DFT results

When the etch step (*Si)2(*SiH)Si• + NF3(g) → (*Si)2(*SiH)SiF + NF2(g) (the dangling bond taking F from NF3) on dimerized Si(100)-(2×1) with one terminal Si-H bond per dimer atom (cell area 1.18 nm²) is calculated with r2SCAN+rVV10, the Δμz per cell (TS − initial surface, z pointing out of the surface) is 0.00 e Å, the Hirshfeld charge on the reacting Si atom at the transition state is 0.04 e, the Hirshfeld charge on the reacting N atom at the transition state is 0.21 e, the Hirshfeld charge on the reacting F atom at the transition state is -0.13 e and the change in supercell dipole along the outward surface normal, from the pre-reaction surface to the post-reaction surface free of gaseous products is -0.12 e Å. We ran r2SCAN+rVV10 on the etch step *NH + HBr(g) → Br (on 1 Si) + *NH-H (HBr splitting its H-Br bond; once the site has reacted with 1 HBr) on clean (10-10) face of beta-Si3N4 (cell area 1.32 nm²) (remark: other bonds change too) and found that its Δμz per cell (TS − initial surface, z pointing out of the surface) is 0.18 e Å. We ran r2SCAN+rVV10 on the etch step (*O)ZrF3 + HCl(g) → *OH + ZrClF3(g) (HCl breaking the last Zr-O back bond; once the site has reacted with 2 HF; Zr in place of the reacting Si atom; the site also has a dative bond to *OH) on α-cristobalite SiO2(101) with 4.9 single silanols per nm² (1.63 nm² cell) and found that its change in supercell dipole along the outward surface normal, from the pre-reaction surface to the post-reaction surface free of gaseous products is 0.45 e Å. When the etch step *GaF + HCl(g) → *GaF-Cl + H (on 1 N) (HCl splitting its H-Cl bond) on GaN(10-10) with all outermost Ga and N atoms singly capped by F and H respectively (cell area 0.99 nm²) is calculated with r2SCAN+rVV10, the change in outward dipole moment per cell from the initial surface to the adsorbed products is 0.14 e Å.